DFT results

compound & space group & experimental value & functional & result \\
\hline
ordered SnS0.1Se0.1Te0.8 & #12 & - & PBEsol & density 6.476 g/cm³; mean distance to the nearest neighbour 3.035 Å; lattice constant a 31.23 Å; lattice constant b 4.387 Å; lattice constant c 8.768 Å; β of the conventional cell 98.07 ° \\
1T-ZrS2 & - & density = 3.82 g/cm³ (hexagonal, theoretical density), a = 3.663, c = 5.827 Å (C6) & r2SCAN+D3(BJ) & density 3.788 g/cm³; mean distance to the nearest neighbour 2.562 Å; lattice constant a 3.670 Å; lattice constant c 5.839 Å; mean distance from the S site to its 3 nearest neighbours 2.562 Å \\
C5H4P2O3Te2 & #2 & - & rVV10 & density 2.946 g/cm³; mean distance to the nearest neighbour 1.437 Å; lattice constant a 7.833 Å; lattice constant b 8.008 Å; lattice constant c 8.255 Å; mean distance from the P site to its 2 nearest neighbours 1.425 Å \\
ordered Sc0.5Ga0.5YN2 & #65 & - & HSE06 & density 5.665 g/cm³; mean distance to the nearest neighbour 2.226 Å; lattice constant a 6.520 Å; lattice constant b 9.577 Å; lattice constant c 3.272 Å; mean distance from the Y site to its 6 nearest neighbours 2.346 Å \\